r2SCAN, for the best-conducting or the mean polarisation predicts that CaMgGa (P-62m) (remark: above a zero of ε1 at 1.36 eV that is too damped to count) has a lowest plasmon energy for the most conductive or the average polarisation of 11.97 eV.
r2SCAN, for the best-conducting or the mean polarisation gives orthorhombic NaRh₂P₂ (Amm2) a lowest plasmon energy for the most conductive or the average polarisation of 18.72 eV.
r2SCAN+rVV10, for the best-conducting or the mean polarisation gives LiAcSb2Se (P4/nmm) (remark: above a zero of ε1 at 2.99 eV that is too damped to count) a lowest plasmon energy for the most conductive or the average polarisation of 12.63 eV.
r2SCAN, for the best-conducting or the mean polarisation predicts that Pb3Zn17S17 (P3m1) (wavelength: 555, thickness: 200) (remark: above a zero of ε1 at 0.92 eV that is too damped to count) has a lowest plasmon energy for the most conductive or the average polarisation of 16.71 eV.
r2SCAN, for the best-conducting or the mean polarisation predicts that rhombohedral TiVC (R3m) has a lowest plasmon energy for the most conductive or the average polarisation of 14.90 eV.
PBEsol, for the best-conducting or the mean polarisation predicts that orthorhombic YAlSi₃ (Imma) (wavelength: 300, thickness: 10) has a lowest plasmon energy for the most conductive or the average polarisation of 16.16 eV.
r2SCAN, for the best-conducting or the mean polarisation predicts that Sc3TlB (Pm-3m) has a lowest plasmon energy for the most conductive or the average polarisation of 7.74 eV.
PBEsol, for the best-conducting or the mean polarisation gives trigonal TiNb₈C₈ (P3̄1m) (wavelength: 633, thickness: 10) (remark: above a zero of ε1 at 0.29 eV that is too damped to count) a lowest plasmon energy for the most conductive or the average polarisation of 22.31 eV.
r2SCAN, for the best-conducting or the mean polarisation predicts that EuGe2-type BaSi₂ (remark: above a zero of ε1 at 0.93 eV that is too damped to count) has a lowest plasmon energy for the most conductive or the average polarisation of 11.69 eV.
r2SCAN, for the best-conducting or the mean polarisation predicts that cubic LiTlGe (F4̄3m) (remark: above a zero of ε1 at 0.48 eV that is too damped to count) has a lowest plasmon energy for the most conductive or the average polarisation of 11.88 eV.
PBEsol, for the best-conducting or the mean polarisation gives Sc4GeSi3 (Pmm2) (wavelength: 633, thickness: 10) a lowest plasmon energy for the most conductive or the average polarisation of 15.91 eV.
r2SCAN, for the best-conducting or the mean polarisation predicts that cubic Y₃In (Pm3̄m) has a lowest plasmon energy for the most conductive or the average polarisation of 12.62 eV.
r2SCAN, for the best-conducting or the mean polarisation predicts that cubic CaPd₂Sn (Fm3̄m) has a lowest plasmon energy for the most conductive or the average polarisation of 12.36 eV.
r2SCAN+rVV10, for the best-conducting or the mean polarisation predicts that tetragonal CaBeAs₂ (P4/nmm) (remark: above a zero of ε1 at 2.19 eV that is too damped to count) has a lowest plasmon energy for the most conductive or the average polarisation of 16.50 eV.
r2SCAN, for the best-conducting or the mean polarisation predicts that orthorhombic Mg₄Pt₅ZnGe₅ (Pnma) (remark: above a zero of ε1 at 2.22 eV that is too damped to count) has a lowest plasmon energy for the most conductive or the average polarisation of 19.01 eV.
r2SCAN, for the best-conducting or the mean polarisation predicts that tetragonal MgPd₄In₂Si (P4/mmm) (remark: above a zero of ε1 at 2.77 eV that is too damped to count) has a lowest plasmon energy for the most conductive or the average polarisation of 14.60 eV.